Calculated properties

## wurtzite GaN (space group P63mc), B on Ga's site next to Ca on Ga's site, charge -1, Cs symmetry, local vibrational mode: the 5th highest of 8 found about its light atoms, mostly of atoms other than the defect's B, in a phonon gap
r2SCAN results
remark: its lab check passed, but had no case like this; the structure may be metastable in r2SCAN
isotopic shift in harmonic frequency on replacing ¹⁴N with ¹⁵N at a site 1.46 Å from the defect's B: -8.1 1/cm